Calculated properties

DFT (r2SCAN) gives HfLaO₂N [I2₁2₁2₁] an electrons per atom (filled shells, O 2p) of 4.9, a band centre from the valence band top (filled shells, O 2p) of -3.26 eV, an electrons per atom (filled shells, N 2p) of 4.1 and a band centre from the valence band top (filled shells, N 2p) of -1.44 eV. r2SCAN+rVV10 gives C7H20ClO2PSi2 [P-1] an electrons per atom (filled shells, P 3p) of 1.4, a band centre from the valence band top (filled shells, P 3p) of -4.99 eV, an electrons per atom (filled shells, O 2p) of 5.0, a band centre from the valence band top (filled shells, O 2p) of -2.82 eV, an electrons per atom (filled shells, Cl 3p) of 5.3 and a band centre from the valence band top (filled shells, Cl 3p) of -1.89 eV. DFT (r2SCAN) predicts that GaIrV [Cmcm] has an electrons per atom (filled shells, Ga 4p) of 2.4 and a band centre from the Fermi level (filled shells, Ga 4p) of -4.20 eV. r2SCAN+rVV10 predicts that I-AuBr [I41/amd] has an electrons per atom (filled shells, Au 5d) of 9.7, a band centre from the valence band top (filled shells, Au 5d) of -2.77 eV, an electrons per atom (filled shells, Br 4p) of 5.3 and a band centre from the valence band top (filled shells, Br 4p) of -3.46 eV. DFT (r2SCAN) gives AgPd₂Y₆ [Immm] an electrons per atom (filled shells, Y 4d) of 2.0, a band centre from the Fermi level (filled shells, Y 4d) of -1.43 eV, an electrons per atom (filled shells, Pd 4d) of 9.3, a band centre from the Fermi level (filled shells, Pd 4d) of -3.71 eV, an electrons per atom (filled shells, Ag 4d) of 9.7 and a band centre from the Fermi level (filled shells, Ag 4d) of -4.90 eV. r2SCAN+U predicts that SrCoO3 [Pna21] has an electrons per atom (filled shells, Co 3d) of 6.9, a band centre from the valence band top (filled shells, Co 3d) of -3.26 eV, an electrons per atom (filled shells, O 2p) of 5.0 and a band centre from the valence band top (filled shells, O 2p) of -2.27 eV. DFT (r2SCAN) predicts that AlScZn₃O₆ [R3m] has an electrons per atom (filled shells, O 2p) of 5.2 and a band centre from the valence band top (filled shells, O 2p) of -2.99 eV. r2SCAN+rVV10 gives XeF₂N₂O₄ [P1̄] an electrons per atom (filled shells, Xe 5p) of 4.6, a band centre from the valence band top (filled shells, Xe 5p) of -2.95 eV, an electrons per atom (filled shells, N 2p) of 1.9, a band centre from the valence band top (filled shells, N 2p) of -7.21 eV, an electrons per atom (filled shells, O 2p) of 4.2 and a band centre from the valence band top (filled shells, O 2p) of -3.99 eV.